DFT results

Calculations on the band of the antisymmetric Mo-F stretch of F bonded to Mo (mixed with the wag of NH2 bonded to Si; motion of the slab's own bonds; 5 modes per cell) at the reacting site before the step N-MoF5* + NH3 → N-MoF4(NH2)* + HF (earlier: MoF6 binds at N-H and loses F as HF; one surface proton had also moved) on β-phase Si3N4 (0001) surface with areal densities of 6.0 NH2/nm² and 6.0 NH/nm² (cell area 1.5 nm²) with r2SCAN+rVV10 (remark: not checked against measurements; less sure, as it couples to atoms that were held) yield a per-cell infrared absorption intensity for light polarized normal to the surface of 70 km/mol. With ωB97M-V/C-PCM//B3LYP-D4, we obtain for the aqueous cleavage of the Si-O bond of Si(OH)3-OSi(OH)F2 (a cluster model of SiO2) by water (helped by H3PO4) (3 further explicit waters, etchant at 1 mol/L, associative path) (remark: this method missed its lab check; the change with temperature is unreliable) a log10 of the per-bond transition state theory rate in s⁻¹ at 80 °C in 1 M etchant of -0.4 and a log10 of the per-bond transition state theory rate in s⁻¹ at 160 °C in 1 M etchant of -0.3. Calculations on the gas-phase ion-pair formation e⁻ + RuFCl2 → RuCl2⁺ + F⁻ + e⁻ with r2SCAN-D4//ωB97X-D3(BJ) (remark: not checked against measurements) yield a minimum energy thermochemically required for the reaction at 0 K of 9.84 eV. With DFT (r2SCAN), we obtain for the recoil ejection of Cl from the surface of Cl-terminated Ge(100)-(2×1) (one Cl per dimer atom) (Cl knocked outward at 0° to the surface normal, no atom higher, 1 Cl-Ge bond to the substrate, 1.28 nm² supercell at 0 K) (remark: on a coarse k-mesh that may miss the band edges) a calculated band gap Eg of the slab prior to recoil of 1.35 eV.